First-principles data

Q: What does r2SCAN+D3(BJ)-ATM+SOC give for V2GaC MAX phase (+2% isotropic strain within the (0001) plane)?
A: The computed band gap is 0.0 eV.

Q: What does HISS+SOC give for MgPbZn2Se2S2 in Cm, #8 (using the MgHgZn2Se2S2 cell parameters)?
A: The computed smallest direct gap is 2.244 eV.

Task: estimate the HSE06 result for HfV2WO10 in P4, #75 (at a pressure of 7.5 GPa).
Answer: computed band gap 2.5 eV

Task: estimate the r2SCAN result for Mg4IrAuIn2 in P-6m2, #187.
Answer: lattice constant a 4.643 Å, lattice constant c 8.576 Å, density 7.427 g/cm³ and mean distance to the nearest neighbour 2.718 Å

Q: What does PBEsol+DMFT give for MgMnSe2 in P4/mmm, #123 (remark: not the ground state)?
A: The computed band gap is 0.8 eV.

Task: estimate the PET-OMat-S (machine-learned potential) result for CrNi3 in Pmmn.
Answer: shear modulus (Hill average) 92.59 GPa, Young's modulus (Hill average) 237.2 GPa, Poisson's ratio (Hill average) 0.281, longitudinal speed of sound in a polycrystal 5.913 km/s, transverse speed of sound in a polycrystal 3.263 km/s and elastic Debye temperature 488.4 K

Task: estimate the HSE06 result for AgCuIn in I4/mmm, #139.
Answer: computed band gap 0.0 eV

Q: What does LAK give for AuRhSe2 in P63/mmc, #194?
A: The electron effective mass is 0.33 electron masses.